trigonal NbTiMoS$_{6}$ (P3m1, trigonal) was studied in HSE06 (remark: doubtful: it includes the strain energy of another functional's geometry), where its formation enthalpy equals -1.10 eV atom⁻¹. orthorhombic ordered Cd$_{0.5}$Hg$_{0.5}$Se$_{0.875}$Te$_{0.125}$ (Pmm2, orthorhombic) was studied in PET-OMat-S (machine-learned potential), where its formation enthalpy equals -0.39 eV atom⁻¹. CsNaPdSi2 (P-6m2) was studied in r2SCAN, where its formation enthalpy equals 0.03 eV atom⁻¹. Within MACE-MPA-0 (machine-learned potential), orthorhombic PbCdSn$_{2}$TeSe$_{3}$ (Fmmm, orthorhombic) is found to have a formation enthalpy of -0.43 eV atom⁻¹. Within HSE06, V3Co4Ge2Si2 (Immm) is found to have a formation enthalpy of -0.18 eV atom⁻¹. rhombohedral CdSnBr$_{6}$ (R$\bar{3}$, rhombohedral) was studied in vdW-DF-cx, where its formation enthalpy equals -0.92 eV atom⁻¹. Bi2CuAgO4 (P-6m2) was studied in MACE-MPA-0 (machine-learned potential), where its formation enthalpy equals -0.95 eV atom⁻¹. cubic Ce$_{3}$GeN (Pm$\bar{3}$m, cubic) was studied in r2SCAN (remark: doubtful), where its formation enthalpy equals -1.06 eV atom⁻¹. Within HSE06, LaIrFeB2 (I-4m2) is found to have a formation enthalpy of -0.35 eV atom⁻¹. Within PBEsol, tetragonal TaW$_{4}$Ru$_{4}$ (I4/mmm, tetragonal) is found to have a formation enthalpy of 0.14 eV atom⁻¹. Within r2SCAN, tetragonal ordered Mg$_{0.5}$Hg$_{0.5}$GeP$_{2}$ (I$\bar{4}$, tetragonal) is found to have a formation enthalpy of -0.20 eV atom⁻¹. hexagonal CsTaF$_{3}$ (P6$_{3}$/mmc, hexagonal) was studied in PET-MAD-S 1.6 (machine-learned potential), where its formation enthalpy equals -2.35 eV atom⁻¹.